DFT results

formula, space group, case, measured, functional, remark, result
SrV2O(PO4)2, Pnma, -, -, r2SCAN+U, the magnetic order is undecided, maximum on-site magnetic moment 1.59 μB; μ_0M 0.26 T; magnetic energy difference ΔE = E_other − E_FM (lowest-energy other order) 0.0 meV per magnetic atom
CuHgInTe3, Cm, -, -, r2SCAN+rVV10, -, formation energy from the elements -0.27 eV/atom
Cl2La2O4Re (100), Cmmm, -, -, r2SCAN+rVV10, -, γ_surf 0.41 J m-2
HgSc16Se32Sr7, P1, -, -, HSEsol, -, mean atomic volume 26.6 A^3/atom
O6PaRb2Ta, P63/mmc, -, -, HSE, -, calculated minimum direct energy gap 4.39 eV; calculated SOC-corrected band gap 4.24 eV
CdSi2As3I, Ama2, -, -, r2SCAN+rVV10, -, formation energy from the elements -0.07 eV/atom
Cd8CuGdHg22S32, P-42m, -, -, r2SCAN+rVV10, -, shear modulus 13 GPa; Young's modulus E 37 GPa
Ga2Hf5Os6, I4/mmm, -, -, GGA-PBEsol, -, bulk modulus B_0 235 GPa
Bi2Ge3O9, P63/m, -, -, HSE, -, calculated E_gap 4.53 eV
Ba2SiTe4 (011), P21/m, -, -, r2SCAN+rVV10, -, γ_surf 0.32 J m-2
AsCsSc2Te3Th, P-3m1, -, -, r²SCAN, -, mean atomic volume 31.0 A^3/atom
hexagonal zinc monosulfide, -, -, "band gap = 3.91 eV (2H, 2 K, gap at Gamma), density = 4.09 g/cm³ (wurtzite 2H, X-ray density)", HSE06+D3, -, calculated minimum direct energy gap 3.53 eV; ρ_calc 4.20 g cm⁻³; E_hull (compound itself excluded from the hull) -538 meV atom⁻¹
BiNa3O3, I-43m, -, -, r²SCAN, -, bulk modulus B_0 45 GPa
AlSiZr (151), Cmcm, -, -, r²SCAN, -, γ_surf 1.37 J m-2
BeLiNbO3, P3m1, -, -, r²SCAN, -, mean atomic volume 8.8 A^3/atom
Gd2O2Se3V2 (20-3), C2/m, -, -, r²SCAN, -, IP 3.84 eV
CaSiO3 (monocalcium silicate), I4/mcm, -, -, G0W0 with the Bethe-Salpeter equation (from r2SCAN), -, calculated optical gap E_opt from G_0W_0 plus the Bethe-Salpeter equation 6.89 eV; G0W0-BSE energy of the first direct exciton 6.89 eV; calculated E_b of the optical-gap exciton 0.36 eV
In4Mg4Ni4Rh3Ru (110), P-43m, spin-unpolarized, -, r²SCAN, -, γ_surf 1.46 J m-2
BNaO5SiZn, I4, -, -, HSE, -, calculated E_gap 5.25 eV
Mo3CH3, P3m1, -, -, r²SCAN, -, formation energy from the elements 0.00 eV/atom
GdHfO2N, Pnma, -, -, r²SCAN, -, mean atomic volume 13.1 A^3/atom
Hf12Mo4N15, P4/mmm, -, -, r²SCAN, -, formation energy from the elements -1.54 eV/atom
B2O6PbZn, P2/c, -, -, r2SCAN+rVV10, -, formation energy from the elements -1.94 eV/atom
Al3N12Na2RbTi6, P-3m1, -, -, HSE, -, calculated E_gap 2.12 eV